Crystal	Space group	System	Method	Remark	Isotropic ⁶⁹Ga hyperfine coupling a [MHz]	Axial ⁶⁹Ga hyperfine coupling b (A∥ = a + 2b) [MHz]
wurtzite gallium nitride	P6_3mc, No. 186	Cd_Ga–Fe_Ga, charge 0, spin 2, about C1 symmetry, nucleus: Ga with 4 N at 1.93 to 1.95 Å, 3.23 Å from the atom with the most spin	r²SCAN on HSE06 geometries	the isotropic part lacks core polarization; in a test radical the isotropic part was over 25% off the all-electron value	21.8	2.07